HSE06 on r²SCAN geometries gives an H atom (neighbours Ga at 1.61 Å (which has 4 O), Zn at 1.71 Å (4 O); nearest O at 2.35 and 2.68 Å) at interstitial H (charge -1; as H on metal; nearest metals Ga at 1.6 Å, Zn at 1.7 Å, Ga at 3.1 Å, Ga at 3.1 Å and Ga at 3.1 Å) in low-density a-InGaZnO$_{4}$ model with ρ = 5.53 g·cm⁻³ (remark: such values missed their lab check, which had only other elements; a learned potential made the glass; usually not the lowest form at this charge) a nuclear quadrupole coupling constant C_Q of ²H of 0.087 MHz and a quadrupolar asymmetry of 0.27.